According to rev-vdW-DF2//r2SCAN+rVV10, the reaction C3H7Si* → C3H7* + Si* at a full inhibitor layer of trichloro(propyl)silane (bound by Si(nPr)Cl3 → SiC3H7* + 3 Cl*; 2.0 per nm²) on clean Mo(110) (1.54 nm² supercell) (remark: r2SCAN+rVV10 missed its lab check on layers' densities and losses; other bonds change too; the products may lie far above their lowest places) has a reaction energy to the adsorbed products of 1.33 eV.
At the DD-r2SCAN level, Fe on Si's site in zinc-blende SiGe in F-43m (an ordered alloy, net spin 4 μB at charge 0 and 5 μB at charge -1) (remark: the spin is unsure; from an extrapolated curve; such barriers missed their lab check, and real ones can be far lower) shows a classical barrier for electron capture at charge state 0 (configuration-coordinate diagram) of 2.17 eV and a classical hole-capture energy barrier from the crossing of the configuration-coordinate curves, initial charge -1 of 0.39 eV.
At the r2SCAN-D4//ωB97X-D3(BJ) level, dissociative electron attachment to gas-phase Sn(allyl) yielding allyl⁻ and Sn (remark: not checked against measurements; an atom's spin-orbit lowering may be too small) shows a thermodynamic threshold (T = 0 K) of 1.66 eV.
According to r2SCAN+rVV10, a free film of brookite (Pbca) TiO2 (with water at a chemical potential of -1.5 eV from a free molecule's energy at 0 K, from bulk and surface energies alone) (remark: this method missed its lab check; probably wrong, as the bulk phases come out in the wrong order) has a thickness above which it is more stable than the rutile (P42/mnm) phase (at that phase's density) of 5.9 nm.
According to r2SCAN ΔSCF on r2SCAN+rVV10 geometries, a surface Zn atom (bonded to 4 O; 2.6 Å below the adsorbate-free surface's top heavy atom; one of 2 alike) beside reacted SiMe3Cl (split into C3H9Si (on O) and Cl (on In)) on amorphous InGaZnO4 surface at a coverage of 6.9 OH per nm² (at a coverage of 0.86/nm²) (remark: its lab check passed, but had no case like this; one small patch, and a learned potential made the glass; the surface is metastable, as it has a lower form; other products may be lower) has a Zn 2p3/2 chemical shift referenced to the substrate's own Zn 2p3/2 line of 0.27 eV, an initial-state contribution to the Zn 2p3/2 core-level shift relative to the substrate peak of 0.16 eV and a final-state term of ΔEB(Zn 2p3/2) relative to the substrate peak of 0.11 eV.
According to r2SCAN + Boltzmann transport with a constant mean free path, CuNbTe2 in No. 11 (structure optimized with r2SCAN, axes chosen so that c > a > b) (remark: this method missed its lab check; the bands' parts of the mean Hall coefficient nearly cancel, so unequal scattering could change even its sign; so anisotropic that a polycrystal's value can lie far from the mean) has an ordinary RH at 295 K (low-field limit, directional average, negative if electron-like) of 2.50 ×10⁻¹⁰ m³/C.
At the harmonic transition-state theory on RPBE//rev-vdW-DF2 level, the reaction Rh(C2H4)2(Cp)* → Rh(cyclo[CCHCHCHCH])(C2H4)2* + H* on Rh(111) precovered with 10.2 O per nm² (surface cell area 1.57 nm²) (remark: any barrier to entering the layer is left out; may be too fast, as any rise to the separated fragments isn't counted) shows a log10 of the reactive sticking probability at 300 °C, assuming no blocking by the layer of -16.4.
At the rev-vdW-DF2 level, the reaction Ti(CH3CH(CH3)O)2* → Ti(CH3CH(CH3)O)* + CH3CH(CH3)O* on Si-terminated C54-TiSi2(111) (remark: this method puts whole depositions too far uphill) shows a ΔE_rxn (species adsorbed separately) of 0.04 eV.
At the ωB97M-V/SMD//B3LYP-D4 level, the reaction of aqueous OH⁻ with Si(SiH3)3-F (a cluster model of Si after halogen etching) that breaks the Si-F bond (1 further explicit water, etchant at 1 mol/L, associative path) (remark: this method missed its lab check; with so few waters the separated reactants lie too high, so the etchant seems too reactive) shows a Gibbs free energy of the reactant complex relative to the separated reactants at 25 °C of 26.8 kJ mol⁻¹, a G(adduct intermediate) − G(separated reactants) at 25 °C of -42.8 kJ mol⁻¹, a ΔG of TS2 vs. separated reactants (Si–F cleavage, 25 °C) of -38.0 kJ mol⁻¹ and a ΔG of the product complex vs. separated reactants (25 °C) of -51.3 kJ mol⁻¹.
At the RPBE-D3//r2SCAN+rVV10 level, AlMe2Cl adsorbed on bare monoclinic HfO2(001) (molecular adsorption, coverage 0.95 nm⁻²) (remark: not checked against measurements; the surface is metastable, as it has a lower form; a bond of the surface opens) shows an adsorption energy relative to half a free dimethylaluminium chloride molecule, [AlMe2Cl]2 of -2.11 eV.
According to a mean-field microkinetic model on optB88-vdW//rev-vdW-DF2 (worse than guessing on published processes), thermal ALD of RuAl on Al-terminated RuAl(100) from Ru(Me-amd)2(CO)2, then Al(N(CH3)2)3, then H2 (doses: 10 Pa for 2 s then 100 Pa for 10 s then 100 Pa for 10 s, with 5 s purges, Me-amd: N,N'-dimethylacetamidinate) (remark: this model missed its lab check; depends on steps whose barriers are unknown; growth from the precursor alone may be false; the precursor already loosens a ligand as it lands; the model has no sink for the precursor's carbon, so any that stays limits growth; no growth of RuAl, with solid C favoured; that may be false, as this functional puts deposition too far uphill) has a net per-cycle Al growth at 100 °C of 0.00 atoms/nm² and a net per-cycle Ru growth at 100 °C of 0.00 atoms/nm².
At the PBEsol on HSE06+D3(BJ) geometries level, the model's 2 Hf atoms bonded to eight O in the amorphous HfO2 in a stack of amorphous HfO2 on monolayer WSe2 (remark: atoms' shifts narrowly missed their lab check; one small model of the interface; the frozen core made Hf's shifts 21% too large in test molecules) shows a mean Hf 4f chemical shift (initial state) from the average binding energy in the bulk-like region of the amorphous HfO2 of 0.12 eV, a minimum initial-state Hf 4f core-level shift relative to the mean line inside the amorphous HfO2 of -0.20 eV and a highest initial-state Hf 4f binding energy shift with respect to the average inside the a-HfO2 of 0.45 eV.